fluorine incorporated in place of oxygen in a low-density amorphous InGaZnO4 network (mass density 5.24 g/cm³), charge +1, as a fluoride ion, with F bonded to Zn at 2.00 Å, In at 2.18 Å, Zn at 2.34 Å by DFT (r2SCAN) (remark: a learned potential made the glass) → highest harmonic vibrational frequency of the defect atoms (host fixed) 384 1/cm, Bader charge on that F atom -0.78 e